According to DFT-PBE, B2 NiSi has a density of 6.289 g cm⁻³, a mean nearest-neighbor separation of 2.460 Å, an a of 2.840 Å and an average Si-site bond length (8 nearest neighbors) of 2.460 Å. Measurements on NiSi (B31 (MnP type), Pnma) find a density of 5.86 g/cm³.
At the DFT-PBE level, Pt3CoGe2Si2 (space group Pm, No. 6) shows a density of 11.59 g cm⁻³, a mean nearest-neighbor separation of 2.406 Å, an a of 5.546 Å, a lattice parameter b of 3.603 Å, a cell length c of 6.064 Å and an angle β between the conventional lattice vectors a and c of 90.11 deg.